{"compound": "AuGa4AlSb6", "space_group": "P3m1", "method": "DFT (PBEsol)", "incompressibility [GPa]": 54}
{"compound": "tetragonal HfZr₂Cu intermetallic", "space_group": "P4/mmm", "method": "PET-OMat-S (machine-learned potential)", "incompressibility [GPa]": 105}